Crystal  Symmetry  Case  Theory  Remark  Result
orthorhombic Dy2Ni3B6  Cmmm  -  r2SCAN  -  D_calc 8.19 g cm⁻³; formation energy with respect to competing phases 4 meV/atom; density of states at the Fermi energy 0.32 per eV per atom
Al2O3: α-Al2O3 with 1 Al and 1 H added, in charge state +2, structure 91c4f4  -  -  Ours   (PBEsol)  -  energy change from the start -2.72 eV
CuGaO2:Mg (N_Mg = 10^20.5 cm⁻³, T_growth = 1100 °C, anion share = 0.65, Cu share = 1)  -  -  HSE06 defect energies in mass-action equilibrium  -  log₁₀(p/cm⁻³) 18.69
tetragonal RbBaF3  P4/nmm  -  r2SCAN  -  V/N 19.7 A^3/atom
Si: silicon with 3 O added and 1 Si removed, structure 7234ec  -  -  Ours   (PBEsol)  -  energy change from the start -0.59 eV
orthorhombic CsNaPd4As4  Pmc21  -  r2SCAN  -  V/N 23.5 A^3/atom
LaZr2Mo6  P-3m1  -  PBE  -  V/N 19.2 A^3/atom
monoclinic ZrSeS  C2/m  (40-3) facet  r²SCAN+rVV10  may be polar  specific surface energy 0.33 J m-2